Calculated properties

Hf3 Mo1 N4 (space group Pmm2, no. 25) by OFR2 (remark: doubtful: it includes the strain energy of another functional's geometry) => formation energy from the elements -1.57 eV atom⁻¹
Bi1 In1 Sb2 Se6 (space group Cm, no. 8) by r²SCAN+D3(BJ) => formation energy from the elements -0.42 eV atom⁻¹
In1 Nb2 (space group I4/mmm, no. 139) by HSE => formation energy from the elements -0.06 eV atom⁻¹
Al2 In2 N1 Sb3 (space group P-4m2, no. 115) by GGA-PBEsol => formation energy from the elements 0.11 eV atom⁻¹
Mg4La (space group I4/m) by r²SCAN => formation energy from the elements -0.07 eV atom⁻¹
Au1 Lu1 Te2 (space group R-3m, no. 166) by LAK (remark: doubtful: it includes the strain energy of another functional's geometry) => formation energy from the elements -0.92 eV atom⁻¹
Hf3 Nb1 Pd8 (space group Immm, no. 71) by BEEF-vdW => formation energy from the elements -0.67 eV atom⁻¹
Al2 In1 N1 P2 (space group Imm2, no. 44) by r²SCAN => formation energy from the elements -0.68 eV atom⁻¹
Nb1 Sb1 Si1 (space group P4/nmm, no. 129) by r²SCAN => formation energy from the elements -0.46 eV atom⁻¹
Ga4Al3P3Sb4 (space group R3m) by PET-OMAD-S (machine-learned potential) => formation energy from the elements -0.20 eV atom⁻¹
Ag1 Au1 Hf1 Zr1 (space group P4mm, no. 99) by HSE (remark: doubtful: it includes the strain energy of another functional's geometry) => formation energy from the elements -0.35 eV atom⁻¹
Mg1 O6 Sn2 Zn1 (space group R3, no. 146) by HSE => formation energy from the elements -1.85 eV atom⁻¹